{"formula": "Ga2AlPAs2", "sg": "I-4m2", "case": "+3% biaxial strain in the (001) plane, other dimensions held", "xc": "DFT (PBE)", "average distance from each atom to its closest neighbor [angstrom]": 2.489, "smallest first-neighbour distance of phosphorus [angstrom]": 2.464, "maximum first-shell P–neighbour separation r_max [angstrom]": 2.464}
{"formula": "intermetallic Ni3Ag2Cu3Al4", "sg": "P3m1", "case": "on the lattice of Ni3Ag2Cu3In4", "xc": "DFT (PBEsol)", "average distance from each atom to its closest neighbor [angstrom]": 2.523, "Al-site bond distance averaged over the first neighbor shell [angstrom]": 2.869}
{"formula": "Hg3SeTe2", "sg": "P-3m1", "case": "on the lattice of Pb3SeTe2", "xc": "DFT (PBEsol)", "average distance from each atom to its closest neighbor [angstrom]": 3.130, "avg. NN distance at the Hg site (6 neighbors) [angstrom]": 3.165}
{"formula": "rocksalt magnesia", "case": "+2.4% biaxial strain in the (001) plane, other dimensions held", "xc": "DFT (PBEsol)", "average distance from each atom to its closest neighbor [angstrom]": 2.105, "smallest first-neighbour distance of oxygen [angstrom]": 2.105, "maximum first-shell O–neighbour separation r_max [angstrom]": 2.155}
{"formula": "ordered Sn0.5Si0.5O2", "sg": "P2_1", "case": "-1.5% biaxial strain in the (010) plane, other dimensions held", "xc": "DFT (PBEsol)", "average distance from each atom to its closest neighbor [angstrom]": 1.744, "smallest first-neighbour distance of silicon [angstrom]": 1.623, "maximum first-shell Si–neighbour separation r_max [angstrom]": 1.643}
{"formula": "Nb3Se4", "case": "sheet, on the lattice of Bi3Se4", "xc": "DFT (PBE)", "average distance from each atom to its closest neighbor [angstrom]": 2.681, "vertical distance between the top and bottom atoms [angstrom]": 5.702, "avg. NN distance at the Nb site (6 neighbors) [angstrom]": 2.681}
{"formula": "intermetallic TaW4Mo3", "sg": "Cmmm", "case": "+2% uniaxial strain along [010], other dimensions held", "xc": "DFT (r2SCAN)", "average distance from each atom to its closest neighbor [angstrom]": 2.737, "smallest first-neighbour distance of molybdenum [angstrom]": 2.723, "maximum first-shell Mo–neighbour separation r_max [angstrom]": 2.798}
{"formula": "tungsten(IV) selenide", "case": "atomically thin sheet, +1% biaxial strain in its plane", "xc": "DFT (PBEsol)", "average distance from each atom to its closest neighbor [angstrom]": 2.531, "vertical distance between the top and bottom atoms [angstrom]": 3.325, "smallest first-neighbour distance of tungsten [angstrom]": 2.531, "maximum first-shell W–neighbour separation r_max [angstrom]": 2.531}
{"formula": "In2SeS", "case": "sheet, +1.5% biaxial strain in its plane", "xc": "DFT (PBEsol)", "average distance from each atom to its closest neighbor [angstrom]": 2.573, "vertical distance between the top and bottom atoms [angstrom]": 5.369, "smallest first-neighbour distance of selenium [angstrom]": 2.641, "maximum first-shell Se–neighbour separation r_max [angstrom]": 2.658}
{"formula": "Ga5P3As2", "sg": "R3m", "case": "+1% uniaxial strain along [0001], other dimensions held", "xc": "DFT (PBEsol)", "average distance from each atom to its closest neighbor [angstrom]": 2.387, "smallest first-neighbour distance of phosphorus [angstrom]": 2.368, "maximum first-shell P–neighbour separation r_max [angstrom]": 2.385}
{"formula": "cadmium cobalt fluoride CdCoF4", "sg": "Cmmm", "case": "+4.5% shear strain between [001] and [100]", "xc": "DFT (PBEsol)", "average distance from each atom to its closest neighbor [angstrom]": 2.052, "smallest first-neighbour distance of cobalt [angstrom]": 1.987, "maximum first-shell Co–neighbour separation r_max [angstrom]": 2.078}
{"formula": "hafnium tungsten oxide HfWO4", "sg": "Pc", "case": "+2.25% shear strain between [001] and [010]", "xc": "DFT (r2SCAN)", "average distance from each atom to its closest neighbor [angstrom]": 2.045, "smallest first-neighbour distance of tungsten [angstrom]": 1.977, "maximum first-shell W–neighbour separation r_max [angstrom]": 2.185}
{"formula": "intermetallic Mo3Ru3Al5", "sg": "Cm", "case": "+2.4% biaxial strain in the (001) plane, other dimensions held", "xc": "DFT (PBEsol)", "average distance from each atom to its closest neighbor [angstrom]": 2.603, "smallest first-neighbour distance of ruthenium [angstrom]": 2.506, "maximum first-shell Ru–neighbour separation r_max [angstrom]": 2.905}
{"formula": "Cr2SSe", "sg": "P3m1", "case": "on the lattice of Mn2SSe", "xc": "DFT (PBEsol)", "average distance from each atom to its closest neighbor [angstrom]": 2.421, "avg. NN distance at the Cr site (4 neighbors) [angstrom]": 2.464}
{"formula": "HfVN2F2", "sg": "Pm", "case": "+2.25% shear strain between [100] and [010]", "xc": "DFT (PBEsol)", "average distance from each atom to its closest neighbor [angstrom]": 1.967, "smallest first-neighbour distance of hafnium [angstrom]": 2.007, "maximum first-shell Hf–neighbour separation r_max [angstrom]": 2.247}
{"formula": "intermetallic PtPd2Cd", "sg": "C2/m", "case": "+2.25% biaxial strain in the (100) plane, other dimensions held", "xc": "DFT (PBEsol)", "average distance from each atom to its closest neighbor [angstrom]": 2.785, "smallest first-neighbour distance of platinum [angstrom]": 2.774, "maximum first-shell Pt–neighbour separation r_max [angstrom]": 2.897}